[PET-MAD-S 1.6+D3(BJ) (machine-learned potential)] Cd2HgZnS4 [P3m1]: wavenumber of the lowest-lying optical phonon at the Brillouin zone centre (negative if imaginary) = 22.75 cm-1, κl,avg (300 K) = 1.540 W m⁻¹ K⁻¹, lattice thermal conductivity perpendicular to the c axis at 300 K = 1.942 W m⁻¹ K⁻¹, c-axis κ_lat at 300 K = 0.736 W m⁻¹ K⁻¹, mean phonon thermal conductivity κph at 300 K, excluding phonon-isotope scattering = 1.564 W m⁻¹ K⁻¹
[DFT (PBEsol)] NaGaAs [C2/m], biaxially strained by -3% in the (001) plane: wavenumber of the lowest-lying optical phonon at the Brillouin zone centre (negative if imaginary) = 73.09 cm-1
[PET-MAD-S 1.6 (machine-learned potential)] SrGeF6 [R-3]: wavenumber of the lowest-lying optical phonon at the Brillouin zone centre (negative if imaginary) = 94.07 cm-1
[DFT (PBEsol)] Cs5AuO2Se [P4/mmm]: wavenumber of the lowest-lying optical phonon at the Brillouin zone centre (negative if imaginary) = 23.32 cm-1